With RPBE, we obtain for the (510) surface of Sc5O2 (C2/c) (remark: on (510), next to Sc) a ΔE‡(NH3* dissociation, RPBE) of 0.56 eV, an ETS for NH3 dissociation in RPBE of -0.086 eV and a RPBE dissociative adsorption energy of NH3 (adjacent fragments) of -2.68 eV.
Calculations on the (100) surface plane of ZrNi4In (No. 216) with RPBE (remark: on (100), N next to Zr, H to Ni and Zr) yield a ΔE‡(NH3* dissociation, RPBE) of 0.79 eV and an ETS for NH3 dissociation in RPBE of -0.104 eV.